Simulation summary

## pristine (110) facet of rutile-type TiO<sub>2</sub>, surface Ti atom (bonded to 5 O, and to C of the adsorbate; 0.9 Å below the adsorbate-free surface's top heavy atom) beside the adsorbed product of the step AlMe3 → AlMe2* + Me*, coverage 0.87 per nm²
HSE06 ΔSCF on r²SCAN+rVV10 geometries results
remark: its lab check passed, but had no case like this; its calibration, in a metal, may not carry over; the product may have lower forms; less sure, as electrons probably drifted into a level that the hole pulls down; less sure for a transition metal in a compound
Ti 2p3/2 core ionization energy (relative to the vacuum level of the surface with no adsorbate, calibrated using one experimental peak): 463.51 eV